Computed values

1. bilayer of GaSe-type Ga2SSe (S-Ga-Ga-Se from the bottom) on GaS in AbbA CaaC stacking, sites lettered from the bottom, anions in capitals, strained to a common lattice: optB86b-vdW (remark: not checked against measurements) valence band maximum relative to the vacuum above -5.804 eV, conduction band minimum relative to the vacuum above -3.876 eV
2. wurtzite zinc oxide (P6_3mc, no. 186), Na(Zn)-N(O), charge +2, spin 1, about C1 symmetry, nucleus: O with 4 Zn at 1.93 to 1.98 Å, 3.15 Å from the atom with the most spin: HSE06 principal ¹⁷O hyperfine value (smallest in size) -2.20 MHz, principal ¹⁷O hyperfine value (middle in size) -2.26 MHz, principal ¹⁷O hyperfine value (largest in size) -6.63 MHz, core-polarization part of the isotropic ¹⁷O hyperfine coupling 0.98 MHz